Computed values

- Rb2MgIBr3 (Immm), at 6 GPa: M05-2X calculated energy gap 7.50 eV
- triclinic Al2 Ca2 Mg1 Tl4 (P1): r2SCAN calculated energy gap 0.00 eV
- rhombohedral O6 Sc3 Y1 (R3̄): HSE06 calculated energy gap 5.92 eV
- Ag2AlGaS4 (I-4): MS2 calculated energy gap 1.87 eV
- B8 MgTe, +4.5% biaxial strain in (0001), no Poisson relaxation: LDA calculated energy gap 0.56 eV [measured: unstrained MgTe (zincblende, F-43m): band gap 3.4 eV (direct, low temperature)]
- Ag5F4I (I4/m), +0.75% biaxial strain in the (001) plane: HSE06 calculated energy gap 1.69 eV
- tetragonal Ba1 Cu1 P1 S4 (I4̄): PBEsol+D3(BJ) calculated energy gap 1.88 eV
- monoclinic Nb1 Pt1 (P2/m), under +2.25% shear between [001] and [010]: mBEEF calculated energy gap 0.00 eV [measured: unstrained Nb1 Pt1 (phase not stated): band gap 0 eV (a metal, no gap)]
- rhombohedral Ag6 P1 Sb1 Se6 (R3), in the Ag₆SbPS₆ lattice: PBEsol+D3(BJ) (remark: doubtful: the gap is so narrow that the bands may be crossed or inverted) calculated energy gap 0.14 eV
- trigonal C1 N4 Ta3 W2 (P3m1): HSE06 calculated energy gap 0.00 eV
- trigonal Cd3 Hg1 Se1 Te3 (P3m1): HSE06 calculated energy gap 0.77 eV
- monoclinic O4 Sr1 W1 (P2/c): r2SCAN calculated energy gap 3.62 eV
- PbMg2ZnSe4 (Pm), on the lattice of PbCd2ZnSe4: HSE06 calculated energy gap 1.88 eV
- cubic Ba1 Ca1 O6 Sc1 Ti1 (F4̄3m): HSE06 calculated energy gap 0.00 eV
- monoclinic Au4 V1 (C2/m): AM05 calculated energy gap 0.00 eV
- Sc2AuAl (P4/mmm), on the lattice of Sc2AuIn: HSE06 calculated energy gap 0.00 eV